Computed values

Within PBEsol, CsCl-type rhodium aluminide is found to have an atomic volume of 13.3 Å^3/atom.
Within revPBE, KAgWCl6 (space group F-43m) is found to have a near-Fermi-level density of states (DOS, window half-width ≈ 0.2 eV) of 0.843 states/eV per atom.
GeSiCSn (space group P3m1) was studied in r2SCAN (remark: doubtful: it includes the strain energy of another functional's geometry), where its ΔE$_{f}$ equals 0.50 eV per atom.
the vanadium tin selenide VSnSe$_{4}$ (space group No. 164) (-1% strain applied along the [11$\bar{2}$0] axis) was studied in PBE+D3(BJ), where its near-Fermi-level density of states (DOS, window half-width ≈ 0.4 eV) equals 0.479 states/eV per atom, its degree of spin polarisation around E$_{F}$ equals 68.37 %, its highest spin moment of any atom equals 1.318 Bohr magnetons, its elastic strain energy equals 0.530 meV/atom and its longitudinal stress in uniaxial tension (+) or compression (−) equals -0.832 GPa.
the gallium aluminum antimonide GaAlSb$_{2}$ (space group No. 31) was studied in r2SCAN+D4, where its conduction-band effective mass equals 0.16 m0.
Within LDA+U, the cadmium vanadium oxide CdVO$_{3}$ (space group No. 63) (input structure: Cmcm, No. 63) is found to have a highest spin moment of any atom of 0.708 Bohr magnetons.
the Mo-Ag compound MoAg (space group No. 65) (+3% strain along the [100] axis, no transverse cell relaxation) was studied in PBEsol, where its near-Fermi-level density of states (DOS, window half-width ≈ 0.2 eV) equals 0.719 states/eV per atom and its ⟨v$_{F}$⟩ equals 5.451 10⁵ m/s.
the scandium cobalt germanide Sc$_{3}$Co$_{2}$Ge$_{3}$ (space group No. 63) (biaxially strained by -1% in the (001) plane) was studied in PBEsol, where its near-Fermi-level density of states (DOS, window half-width ≈ 0.4 eV) equals 0.651 states/eV per atom, its elastic strain energy equals 2.390 meV/atom and its ⟨σ$_{∥}$⟩ (tension positive) equals -2.225 GPa.
the strontium aluminum hafnium oxide SrAl$_{2}$HfO$_{6}$ (space group No. 123) was studied in PBE, where its ΔE$_{f}$ equals -2.87 eV per atom.
Within GLLB-SC, the zinc lead oxide ZnPbO$_{2}$ (space group No. 99) (remark: doubtful) is found to have a hole effective mass (harmonic mean over directions) of 0.839 m0.
NaTl-type NaIn was studied in PBE, where its near-Fermi-level density of states (DOS, window half-width ≈ 0.2 eV) equals 0.255 states/eV per atom and its ⟨v$_{F}$⟩ equals 7.461 10⁵ m/s.
Within PET-MAD-S 1.6 (machine-learned potential), an atomically thin sheet of HfSTe (biaxial in-plane strain ε = +2.4%) is found to have an elastic strain energy of 11.53 meV/atom and an avg. in-plane σ$_{2D}$ (tension > 0) of 1.714 N/m.